First-principles data

adsorbate-free Ir(111) surface, ordered monolayer of the alkyne C10H18 (R-C≡CH → RCC* + ½ H2, R = octyl), Γ = 5.24 molecules nm⁻², 1/cell
functional: optB88-vdW on rev-vdW-DF2 geometries
remark: this kind of calculation missed its lab check; such changes were mostly too negative; noisy by about 0.05 eV
ΔΦ: -2.55 eV

SiO2(101) (α-cristobalite, single SiOH: 4.9 nm⁻²), C atom (in C7H9O3Ru; bonded to H, 2 C and Ru; one of 2 alike) of the adsorbed product of the step O-Ru(EtCp)* + O3 → O-Ru(EtCpO3)* (earlier: Ru(EtCp)(dmpd) binds at O-H and loses dmpd as Hdmpd; dmpd = 2,4-dimethylpentadienyl), surface concentration Γ = 0.61 nm⁻²
functional: PBEsol ΔSCF on r²SCAN+rVV10 geometries
remark: its lab check passed, but had no case like this; the product may have lower forms
EB(C 1s) (adsorbate-free surface E_vac = 0, calibrated to one experimental line): 290.23 eV

monoclinic hafnium(IV) oxide, Mg–vacancy complex (MgHf–VO), O site type: 4 × Hf at mean 2.20 Å, spin polarization 1 μB at q = -1 and 0 μB at q = -2, metastable minimum used for q = -1
functional: r2SCAN
configuration coordinate displacement ΔQ for the -1/-2 transition: 2.81 amu^½ Å
maximum atomic displacement between charge states -1 and -2: 0.11 angstrom

a-GaZnO (Ga:Zn = 2:1), O atom (bonded to 2 Ga and 1 Zn at 1.85 to 1.93 Å), non-defective cell, melt-quench realization 8
functional: LAK on r²SCAN geometries
remark: such values missed their lab check; a learned potential made the glass
¹⁷O quadrupolar coupling constant C_Q: 5.01 MHz

otherwise clean Si(111)-2×2 with adatoms, band of the Ge-H stretch of GeH bonded to three Si (one mode per cell) at the reacting site before the step H* + H* → H2(g) (at an adatom and the nearest rest atom (Si-H and Ge-H)), 1.5 nm² cell
functional: rev-vdW-DF2
mean bond length ⟨r⟩ of the stretching bonds: 1.555 angstrom

α-aluminum(III) oxide [No. 167], F–Zn complex (FO–ZnAl), charge -1, spin 1/2, about C1 symmetry, nucleus: Al with 6 O at 1.85 to 1.98 Å, 4.71 Å from the atom with the most spin
functional: r²SCAN on HSE06 geometries
remark: this charge is never the stable one
²⁷Al CQ: 2.00 MHz
local spin population from Voronoi analysis: 0.010 electrons

monolayer AlSe (GaSe type) on monolayer ZrS2, parallel-stacked, AbC BccB, anion positions in capital letters, lowest plane first, strained to remove the lattice mismatch
functional: LDA
remark: not checked against measurements
calculated energy gap: 0.64 eV

CH3 adsorbed on Al-terminated RuAl(100) precovered with 14.9 F per nm², 1.07 nm² of surface per periodic cell
functional: optB88-vdW//rev-vdW-DF2
remark: the same calculation in rev-vdW-DF2 missed its lab check on clean surfaces; the surface itself rearranges
surface binding energy of the adsorbate, Eb (negative if bound): -0.95 eV
change in adsorbate binding energy from the clean surface (positive = weakened, negative = strengthened): 1.44 eV

4H-carborundum [No. 186], Si–O complex (Si_C–O_i), C(k) site, total magnetization 1 μ_B (q = +1) and 0 μ_B (q = 0)
functional: r2SCAN
remark: one charge is never the lowest (negative U); this method missed its lab check
donor level (+/0) above Ev: 0.76 eV
donor ionization energy (+/0): 1.85 eV

monoclinic ZrO2(-111) hydroxylated to 4.5 bridged OH groups/nm², Zr atom (in C7H11NZr; bonded to N and 5 C, and to 3 O of the surface) of the adsorbed product of the step O-H* + O-Zr(C5H5)(NMe2)2* → (O)2Zr(C5H5)(NMe2)* + HNMe2 (earlier: ZrCp(NMe2)3 binds at O-H and loses NMe2 as HNMe2), surface concentration Γ = 0.75 nm⁻²
functional: r²SCAN on r²SCAN+rVV10 geometries
remark: the product may have lower forms
Bader charge on Zr in the ground state: 2.40 e
Bader charge of Zr with the core hole (hole charge included): 2.33 e
change in adsorbate Bader electron population from the ground state to the core-hole state (overestimates electron transfer): 0.50

dinickel silicide (Ni2Si) [No. 62], Mn solute, chemical-potential range limited by precipitation of the pure elements or by vacancies forming spontaneously, without other compounds as competing phases
functional: r2SCAN
remark: this method missed its lab check
equilibrium Ea for Ni-vacancy-assisted diffusion from the ground-state site, Ni-rich: 3.50 eV
Q (V_Ni mechanism, equilibrium, Si-rich, from the most stable site): 1.70 eV

non-crystalline InGaZnO4 formed by cooling at 270 kelvin per picosecond, Ga atom (bonded to 5 O; 3.80 Å from the defect) at an O vacancy with one H 4.0 Å away (charge +1; as H on metal; the missing O was bonded to 1 In and 2 Zn; the metals nearest to the vacant site are Zn at 1.8 Å, In at 2.2 Å, Zn at 2.3 Å, In at 2.8 Å and Ga at 3.1 Å)
functional: LAK on r²SCAN geometries
remark: such values missed their lab check; a learned potential made the glass; includes a lasting rearrangement of the glass
⁷¹Ga quadrupolar coupling constant C_Q: 13.7 MHz